Simulation summary

1. 3C-SiC, magnesium substitutional on carbon (Mg_C), relaxed off-site Mg, interstitial–vacancy-like configuration, defect charge +4: PBEsol (remark: from a small supercell, whose images affect the defect strongly) on-site spring constant k_min of magnesium in the most compliant direction 7.3 eV/Å², intermediate principal value of the onsite force-constant tensor Φ_ii of the magnesium atom 15.9 eV/Å², largest eigenvalue of the on-site force-constant matrix of Mg 15.9 eV/Å²
2. N + Br system (two neutral atoms in free space), lowest potential curve found, separated-atom asymptote set to zero: scalar-relativistic PBE0 (remark: not checked against measurements) interaction energy at a separation of 0.9 Å 66.67 eV, interaction energy at a separation of 1 Å 37.86 eV, interaction energy at a separation of 1.1 Å 20.46 eV, interaction energy at a separation of 1.2 Å 10.14 eV, interaction energy at a separation of 1.3 Å 4.128 eV, interaction energy at a separation of 1.4 Å 0.704 eV